According to r²SCAN+rVV10, a single Mo adatom on Ta(110) with Pt in a quarter of its top layer (remark: the added element's arrangement is assumed) has a distance to the nearest Ta atom (at its lowest site) of 2.46 Å, a height above the clean surface's outermost atom (at its lowest site) of 1.35 Å, a Bader charge (at its lowest site) of -0.27 e and a magnitude of its Hirshfeld spin moment (at its lowest site) of 0.00 μB.